With HSE06, we obtain for a (001) film of Y3Cu2Zn4 (about 8 Å thick (on the ordered crystal's own axes), with Lu for the outermost Y) a DOS near E_F (about ±0.2 eV) of 0.727 states/eV per atom. Calculations on the (11-20) GaPt2La surface (space group P63/mmc) (thickness t = 10.9 Å) with r2SCAN+SOC yield a DOS near E_F (about ±0.2 eV) of 0.474 states/eV per atom. With vdW-DF-cx, we obtain for the (100) surface of LaRhNiSnAs (space group P4/nmm) (6.4 Å film) a DOS near E_F (about ±0.2 eV) of 0.911 states/eV per atom. With HSE06, we obtain for the (110) ZnCoRhTi surface (space group F-43m) (thickness t = 4.2 Å) a DOS near E_F (about ±0.2 eV) of 0.501 states/eV per atom. Calculations on Sn2VS6 (space group R-3) with LDA yield a DOS near E_F (about ±0.2 eV) of 0.420 states/eV per atom. Calculations on the (10-10) AgAu2RhSc4 surface (space group R-3m) (thickness t = 5.4 Å) with r2SCAN yield a DOS near E_F (about ±0.2 eV) of 0.834 states/eV per atom. Calculations on the (110) BiAu surface (space group Fm-3m) (thickness t = 18.6 Å) with HSE06 yield a DOS near E_F (about ±0.2 eV) of 0.421 states/eV per atom. Calculations on the (100) Ni2MoSi2 surface (space group P4/mbm) (thickness t = 13.4 Å) with r2SCAN yield a DOS near E_F (about ±0.2 eV) of 0.438 states/eV per atom. Calculations on Ta2CSeTe (space group P3m1) with LDA yield a DOS near E_F (about ±0.2 eV) of 0.194 states/eV per atom. With vdW-DF2, we obtain for the (001) Ga2NiSc surface (space group Cmcm) (thickness t = 12.8 Å) a DOS near E_F (about ±0.2 eV) of 0.601 states/eV per atom. With LDA, we obtain for the (10-10) Al3AuY3Si2 surface (space group P-62m) (thickness t = 12.0 Å) a DOS near E_F (about ±0.2 eV) of 0.449 states/eV per atom. With PBEsol+SOC, we obtain for a (001) surface slab of ZrCr2S4 (thickness t ≈ 11 Å (ordered-cell indices)) a DOS near E_F (about ±0.2 eV) of 0.505 states/eV per atom, a maximum local spin moment of 2.897 Bohr magnetons and a largest magnitude of the atomic orbital moment μ_L of 0.017 Bohr magnetons. Calculations on the (101) RhCr8 surface (space group I4/mmm) (thickness t = 5.4 Å) with r2SCAN+rVV10 yield a DOS near E_F (about ±0.2 eV) of 0.980 states/eV per atom. With r2SCAN+D3(BJ), we obtain for a two-dimensional (2D) nanosheet of NbZrSe4 (space group P2/m) (2-layer-thick film) a DOS near E_F (about ±0.2 eV) of 0.435 states/eV per atom. Calculations on the (010) CoSc2SiGe surface (space group C2/m) (thickness t = 7.8 Å) with GAM yield a DOS near E_F (about ±0.2 eV) of 1.006 states/eV per atom. With HISS, we obtain for a (010) film of Ru3Ga2Al (about 13 Å thick ({110} on the underlying cubic axes), with In for the outermost Ga) a DOS near E_F (about ±0.2 eV) of 0.637 states/eV per atom.